Computed values

[DFT (r2SCAN)] hexagonal Sc5Sn3Si(0001) (#193), terminated by Sc3Sn3 over Sc2Si: vacuum work function = 4.2 eV